DFT results

Calculations on Ru(CH3)Cl3 adsorbed on the Ru (0001) facet with rev-vdW-DF2 yield a longest Ru-Cl bond length within the adsorbate of 2.56 Å.